Computed values

## C15 ZrV2 (Fd-3m)
DFT (PBEsol) results
ρ: 6.692 g cm⁻³
⟨dNN⟩: 2.716 Å
lattice constant a: 7.264 Å
average nearest-neighbor distance at the 16-coordinate Zr site: 3.045 Å
expt.: density = 6.4 g/cm³, a = 7.439 Å (C15)

## WTa2 (#164)
DFT-LDA results
ρ: 18.33 g cm⁻³
⟨dNN⟩: 2.760 Å
lattice constant a: 4.517 Å
c-axis length: 2.798 Å
average nearest-neighbor distance at the 8-coordinate Ta site: 2.781 Å

## hcp Ni (P63/mmc)
DFT (PBEsol) results
ρ: 9.353 g cm⁻³
⟨dNN⟩: 2.449 Å
lattice constant a: 2.449 Å
c-axis length: 4.014 Å
shortest distance between nickel and a neighbouring atom: 2.449 Å
expt.: a = 2.495, c = 4.088 Å (α, hcp, 298 K); Ni (fcc, Fm-3m): density = 8.8 g/cm³ (298 K)

## ScOs2 (#194)
r2SCAN meta-GGA results
ρ: 14.23 g cm⁻³
⟨dNN⟩: 2.693 Å
smallest first-neighbour distance of osmium: 2.487 Å
d_max from Os to its first coordination shell: 3.079 Å

## Ca2La (Fd-3m)
r2SCAN meta-GGA results
ρ: 2.740 g cm⁻³
⟨dNN⟩: 3.815 Å
lattice constant a: 10.20 Å
average nearest-neighbor distance at the 6-coordinate Ca site: 3.607 Å

## AlBAs2 (#8)
DFT (PBE) results
ρ: 4.185 g cm⁻³
⟨dNN⟩: 2.175 Å
lattice constant a: 13.83 Å
unit cell dimension b: 3.600 Å
c-axis length: 6.488 Å
interaxial angle β in the conventional cell: 112.8 deg

## cubic potassium hexabromostannate (#225)
DFT (PBEsol) results
ρ: 3.854 g cm⁻³
⟨dNN⟩: 2.858 Å
lattice constant a: 10.52 Å
average nearest-neighbor distance at the 12-coordinate K site: 3.721 Å
expt.: a = 10.5 Å (J1_1 (K2PtCl6 type), diffraction); K2SnBr6 (phase not stated): density = 3.783 g/cm³

## SrAg2Zn2 (I4/mmm)
DFT-LDA results
ρ: 7.223 g cm⁻³
⟨dNN⟩: 2.685 Å
lattice constant a: 4.422 Å
c-axis length: 10.21 Å
average nearest-neighbor distance at the 5-coordinate Zn site: 2.553 Å

## Hf3Si3N8 (P-6)
DFT (PBE) results
ρ: 6.343 g cm⁻³
⟨dNN⟩: 1.837 Å
lattice constant a: 8.360 Å
c-axis length: 3.165 Å
average nearest-neighbor distance at the 4-coordinate Hf site: 2.028 Å

## NbSn3S8 (P-6m2)
PBE+D3(BJ) results
ρ: 4.672 g cm⁻³
⟨dNN⟩: 2.579 Å
lattice constant a: 3.518 Å
c-axis length: 23.40 Å
average nearest-neighbor distance at the 6-coordinate Sn site: 2.600 Å

## Li2ZrMoO6 (#146)
DFT (PBEsol) results
ρ: 4.645 g cm⁻³
⟨dNN⟩: 1.934 Å
lattice constant a: 5.157 Å
c-axis length: 13.83 Å
average nearest-neighbor distance at the 6-coordinate Mo site: 1.923 Å

## Ga2AlP2As (#119)
DFT (PBEsol) results
ρ: 3.989 g cm⁻³
⟨dNN⟩: 2.381 Å
lattice constant a: 3.907 Å
c-axis length: 16.54 Å
average nearest-neighbor distance at the 4-coordinate Ga site: 2.400 Å

## HfSnS4 (#7)
DFT (PBEsol) results
ρ: 5.807 g cm⁻³
⟨dNN⟩: 2.541 Å
lattice constant a: 6.055 Å
unit cell dimension b: 6.429 Å
c-axis length: 6.310 Å
interaxial angle β in the conventional cell: 97.90 deg

## HfZrSe4 (#123)
DFT (PBE) results
ρ: 6.833 g cm⁻³
⟨dNN⟩: 2.842 Å
lattice constant a: 4.650 Å
c-axis length: 6.582 Å
average nearest-neighbor distance at the 4-coordinate Se site: 2.848 Å

## LiRu3S6 (#164)
PBE+D3(BJ) results
ρ: 5.288 g cm⁻³
⟨dNN⟩: 2.371 Å
lattice constant a: 3.450 Å
c-axis length: 15.31 Å
average nearest-neighbor distance at the 6-coordinate Ru site: 2.366 Å

## CdZn3O4 (#6)
DFT (PBE) results
ρ: 5.790 g cm⁻³
⟨dNN⟩: 2.016 Å
lattice constant a: 5.436 Å
unit cell dimension b: 3.347 Å
c-axis length: 5.873 Å
interaxial angle β in the conventional cell: 90.36 deg